Computed values

DFT (r2SCAN) run on IrMnCoSi (F-43m) finished: cell volume per atom = 12.4 Å3/atom
PET-OMat-S (machine-learned potential) run on Li2AlGa2As (P3m1), -1.5% biaxial strain in the (10-10) plane finished: E_strained − E_unstrained = 2.205 meV/atom, average of the two in-plane principal stresses (tension taken as positive) = -1.346 GPa
hybrid DFT (HSE06) run on TlBr (Fm-3m), cell parameters taken from TlI finished: calculated direct gap E_g,dir = 3.314 eV; vs experimental value: unstrained TlBr (Pm-3m): smallest direct gap 3.02 eV
DFT (PBEsol) run on Fe2Pt3Ni3 (P4mm), -1% equibiaxial strain in (001) finished: strain perpendicular to the (001) plane = 1.276 %
SCAN run on Ba2Pd4PAs3 (P4mm) (remark: doubtful) finished: D(E) averaged from about 0.2 eV below to about 0.2 eV above E_F = 0.358 states/eV per atom
DFT (PBE) run on KCu4As2 (R-3m) finished: unit-cell parameter a = 4.140 Å, unit-cell edge length c = 26.21 Å, density ρ = 5.674 g/cm3, mean NN distance = 2.601 Å, d_min(Cu–first shell) = 2.451 Å, longest center-to-vertex distance in the Cu coordination polyhedron = 3.089 Å; vs experimental value: a = 4.12, c = 25.956 Å (CaCu4P2 type)
DFT (PBEsol) run on Ba2RuPbO6 (P4/mmm), +2.4% uniaxial deformation along [100] finished: cell volume per atom = 14.8 Å3/atom
hybrid DFT (HSE06) run on MnSe (I-4m2), -2% biaxial strain in the (110) plane finished: highest spin magnetic moment among all atomic sites = 4.317 μB
SCAN run on InGaSb2 (P3m1) (remark: doubtful: it includes the strain energy of another functional's geometry) finished: formation enthalpy = -0.13 eV per atom
PW91 run on Sc2AlN3 (P-3m1) finished: C33 = 457.2 GPa, C44 = 133.8 GPa, polycrystalline Poisson's ratio ν (Hill average) = 0.213, polycrystalline P-wave velocity = 9.771 km s⁻¹, aggregate shear-wave velocity V_S = 5.899 km s⁻¹, Debye temperature derived from elastic moduli = 885.9 K
HSEsol run on MgSc6HfO12 (C2), -1.5% equibiaxial strain in (001) finished: calculated direct gap E_g,dir = 5.418 eV
PBE+D3(BJ) run on Al2SeS (R3m) finished: calculated energy band gap = 1.28 eV
CHGNet 0.3.0 (machine-learned potential) run on PtNiAl2 (P4/mmm), +1.12% [010]/[001] shear strain finished: lowest ω_opt(Γ) (< 0 if imaginary) = 81.51 cm^-1
DFT (r2SCAN) run on Si3N4 (P31c), on the lattice of Ge3N4 finished: average electron effective mass = 0.33 mₑ; vs experimental value: Si3N4 (amorphous): electron mass 0.5 m_e (film, approximate value)
SCAN run on MgAl2ZrO6 (P4/mmm) finished: calculated energy band gap = 2.36 eV
optB88-vdW run on ZnHgS2 (P3m1) (remark: without LO-TO splitting) finished: ω_max(Γ) = 314 cm^-1